1. isolated neutral Y–Ta atom pair, lowest electronic state found, unrestricted calculation: scalar-relativistic LDA (remark: unlike r2SCAN's) twice the total spin projection (2S_z) at 1.4 Å 2, twice the total spin projection (2S_z) at 1.5 Å 2, twice the total spin projection (2S_z) at 1.6 Å 2, twice the total spin projection (2S_z) at 1.8 Å 2
2. freestanding 1T-SnS₂ monolayer with one Na adatom: r²SCAN+rVV10 with spin–orbit coupling (remark: a shallow level, mostly set by the cell's size; depends on the cell's size; such values missed their lab check) (1+/0) thermodynamic transition level above the valence band edge 1.57 eV, (1+/0) thermodynamic transition level below the conduction band edge 0.38 eV, (+1/0) charge transition level relative to the vacuum level -5.54 eV
3. gas-phase dissociative electron attachment e⁻ + SiMe3(iPr) → SiMe3⁻ + iPr: PBE0-D3(BJ)//ωB97X-D3(BJ) (remark: not checked against measurements) thermochemical onset at 0 K 2.68 eV
4. gaseous OsI4⁺, doublet, cation of: osmium tetraiodide: B2GP-PLYP-D3(BJ)//ωB97X-D3(BJ) (remark: the ion may have a lower form) Eel(quartet) − Eel(doublet) 0.37 eV
5. low-density a-InGaZnO₄ model with ρ = 4.75 g·cm⁻³, In atom (with a share of the trapped electrons; neighbours O at 2.20, 2.22 and 2.22 Å; nearest metal In at 3.24 Å; 2.84 Å from the defect) at interstitial H (charge -1; as a hydroxyl; nearest metals Zn at 2.6 Å, In at 2.8 Å, In at 2.8 Å, Zn at 2.9 Å and Zn at 3.1 Å): r2SCAN (remark: such values missed their lab check, which had only other elements; a learned potential made the glass; it may ionize in a larger cell; metals trap two of the electrons, and in HSE06 such forms are almost never as stable as charge +1) C_Q(¹¹⁵In) 161 MHz, asymmetry ηQ of the quadrupole coupling tensor 0.70
6. Mo(NH2)Cp2 adsorbed on Mo/N-terminated β-Mo2N(001): RPBE//rev-vdW-DF2 (remark: the same calculation in rev-vdW-DF2 missed its lab check) formation energy referenced to solid Mo and gas-phase CH₄, NH₃ and H₂ 12.32 eV
7. gas-phase reaction BiPh3 + H2O → BiPh2(OH) + C6H6: transition-state theory on CCSD(T)//PBE0-D3(BJ) (remark: not checked against measurements; the barrier from the reactants' complex may be much higher) log10 of the rate per molecule in s⁻¹ at a co-reactant partial pressure of 100 Pa and 200 °C -13.8, log10 of the rate per molecule in s⁻¹ at a co-reactant partial pressure of 100 Pa and 300 °C -10.9, log10 of the rate per molecule in s⁻¹ at a co-reactant partial pressure of 100 Pa and 400 °C -8.9
8. aqueous reaction of water with Si(OH)₃-N(SiH₃)₂ (a model cluster for silicon nitride) that breaks the Si–N bond with the help of H₂PO₄⁻, associative attack at 1 molar etchant, with 3 more water molecules included explicitly: LC-ωPBE-D3(BJ)/SMD//B3LYP-D4 (remark: this method missed its lab check) free energy of the pre-reaction complex with respect to the isolated reactants at 25 °C 7.5 kJ/mol, activation free energy from the separated reactants to the first transition state (Si–O bond formation) at 25 °C 81.2 kJ/mol, G(adduct intermediate) − G(separated reactants) at 25 °C 66.7 kJ/mol, G(product complex) − G(separated reactants) at 25 °C -21.5 kJ/mol
9. Cu₃Al [Pmmn], stoichiometric, a < b: RPBE + transition-state theory with r²SCAN vibrations (remark: the same calculation in r2SCAN missed its lab check on diffusion in compounds; leaves out a mechanism that could be faster; a lower path may exist) activation energy for net-transport (non-tracer) diffusion of whole formula units along the c axis at 300 °C 1.88 eV, base-10 logarithm of the formula-unit diffusion coefficient for net, non-tracer transport parallel to c, in cm²/s, at 100 °C -26.5, base-10 logarithm of the formula-unit diffusion coefficient for net, non-tracer transport parallel to c, in cm²/s, at 300 °C -17.6, base-10 logarithm of the formula-unit diffusion coefficient for net, non-tracer transport parallel to c, in cm²/s, at 400 °C -15.1
10. GaAs [F-43m], ordered alloy with Sb on 1 of 4 As sites, neutral Ga4As3Sb cell of symmetry P-43m, in shear on (111) along [11-2], other stresses relaxed: PBEsol (remark: not checked against measurements; earlier instabilities weren't tested) theoretical shear strength at the first true-stress peak 4.31 GPa, engineering shear strain γm corresponding to the stress maximum 24.5 %, solute-induced relative change in the ideal shear strength (ISS) of the host -14.4 %
11. Ti substituting for one Cu atom in the first layer of the Cu(111) surface: r²SCAN+rVV10 on rescaled rev-vdW-DF2 geometries (remark: the same calculation in rev-vdW-DF2 missed its lab check on pure metals) substitution energy E_sub (Ti on the Cu site, elemental solid reference states) 0.41 eV, segregation energy relative to the equivalent site 4.1 Å below the surface (negative if this site is favored) 0.16 eV
12. Σ73 (11 -3 4)[11-2] symmetric tilt grain boundary in bcc W: r2SCAN (remark: not checked against measurements) Griffith work of fracture to the crystal's plain, relaxed surfaces 5.27 J m⁻², bulk work of separation W_sep for the same planes as the GB 8.03 J m⁻²
13. [FeF₂(H₂O)₄]⁺ in aqueous solution, oct., spin mult. 6: ωB97M-V/SMD//B3LYP-D4 with no outer waters Wiberg index W_Fe–F 0.47, WBI_min(Fe–OH2) 0.18, largest Fe–O(water) Wiberg bond index 0.21
14. amorphous SiO₂ surface bearing 4.1 OH groups per nm², inhibitor layer of 1-hexyne (bound by BuCCH + H* → C6H11*), in-plane cell area 1.45 nm²: HSE06-D3(BJ)//r²SCAN+rVV10 (remark: r2SCAN+rVV10 missed its lab check on layers' densities and losses; one patch of a glass that a learned potential made; the slab has a lower form; this layer may not form) ΔE per molecule added, θ = 0 → 0.7 nm⁻² -2.02 eV, ΔE per molecule added, θ = 0.7 → 1.4 nm⁻² -1.55 eV, ΔE per molecule added, θ = 1.4 → 2.1 nm⁻² -1.88 eV, ΔE per molecule added, θ = 2.1 → 2.8 nm⁻² -1.77 eV, ΔE per molecule added, θ = 2.8 → 3.4 nm⁻² -1.60 eV, ΔE per molecule added, θ = 3.4 → 4.1 nm⁻² -1.04 eV
15. gaseous PtF, name: platinum monofluoride: CCSD(T)//ωB97X-D3(BJ) (remark: not checked against measurements) vertical electron affinity 2.50 eV, adiabatic electron affinity 2.50 eV
16. bare Ru(0001) slab, surface Ru atom (bonded to 9 Ru, and to Si of the adsorbate; level with the adsorbate-free surface's top heavy atom) beside the adsorbed product of the step SiMe3(NMe2) → SiMe3* + NMe2*, at a coverage of 0.99/nm²: r²SCAN on r²SCAN+rVV10 geometries (remark: the product may have lower forms) Bader effective charge of ruthenium in the ground state -0.34 e, net Bader charge of the core-ionized ruthenium atom, core-hole charge included -0.62 e